{"compound": "Ge3Si3N8", "space_group": "No. 6", "system": "+2.25% biaxial strain in the (001) plane", "method": "DFT-PBEsol", "calculated smallest direct gap [eV]": 3.054}
{"compound": "V2MoS6", "space_group": "No. 136", "method": "DFT-r2SCAN", "lattice constant a [Å]": 5.737, "lattice constant c [Å]": 9.727, "density [g/cm³]": 4.048, "mean distance to the nearest neighbour [Å]": 2.272, "shortest distance from Mo to its first shell of neighbours [Å]": 2.369, "longest distance from Mo to its first shell of neighbours [Å]": 2.498}
{"compound": "bismuth disulfide", "space_group": "No. 12", "system": "+1.6% uniaxial strain along [100]", "method": "MACE-MPA-0+D3(BJ) (machine-learned potential)", "energy relative to the unstrained cell [meV/atom]": 1.185, "uniaxial stress, positive in tension [GPa]": 1.037}
{"compound": "dicobalt phosphide", "space_group": "No. 225", "system": "+1.5% biaxial strain in the (001) plane", "method": "DFT-PBEsol", "lowest optical phonon at the zone centre (negative if imaginary) [cm⁻¹]": 288.1}
{"compound": "KScZr2O6", "space_group": "P4/mmm", "method": "DFT-r2SCAN", "volume [Å³/atom]": 13.5}
{"compound": "NiCu3", "space_group": "No. 166", "system": "-1% biaxial strain in the (0001) plane", "method": "MEAM (force field)", "volume [Å³/atom]": 11.4}
{"compound": "Cd2AsI", "space_group": "P-6m2", "system": "at 1 GPa", "method": "DFT-r2SCAN", "lattice constant a [Å]": 4.136, "lattice constant c [Å]": 7.252, "density [g/cm³]": 6.594, "mean distance to the nearest neighbour [Å]": 2.902, "shortest distance from I to its first shell of neighbours [Å]": 3.235, "longest distance from I to its first shell of neighbours [Å]": 3.235}
{"compound": "MoReS2Te2", "space_group": "No. 6", "system": "at 8 GPa", "method": "PBE+D3(BJ)", "lattice constant a [Å]": 5.621, "lattice constant b [Å]": 3.172, "lattice constant c [Å]": 12.55, "density [g/cm³]": 8.952, "mean distance to the nearest neighbour [Å]": 2.468, "shortest distance from Re to its first shell of neighbours [Å]": 2.342}